First-principles data

Crystal, Symmetry, Functional, E_f [eV atom⁻¹]
Sc2Ti3C4, No. 12, r²SCAN, -0.81